Simulation summary

At the HSE level, Hf at the Al position next to Ge at the Al position in wurtzite AlN (charge -1, spin 1/2, about Cs symmetry, nucleus: Al with 4 N at 1.87 to 1.90 Å, 3.01 Å from the atom with the most spin, mean of 2 alike) (remark: the isotropic part lacks core polarization) shows a principal ²⁷Al hyperfine value (smallest in size) of 3.33 MHz, a principal ²⁷Al hyperfine value (middle in size) of 3.59 MHz and a principal ²⁷Al hyperfine value (largest in size) of 7.11 MHz.
At the HSE level, Zn at the Al position next to Hf at the Al position in alpha-Al2O3 in R-3c, No. 167 (charge +1, spin 1/2, about C1 symmetry, nucleus: Al with 6 O at 1.83 to 1.99 Å, 1.95 Å from the atom with the most spin) (remark: HSE06, which gave the structure, may spread the hole too far; the isotropic part lacks core polarization) shows a principal ²⁷Al hyperfine value (smallest in size) of -12.1 MHz, a principal ²⁷Al hyperfine value (middle in size) of -14.1 MHz and a principal ²⁷Al hyperfine value (largest in size) of -14.3 MHz.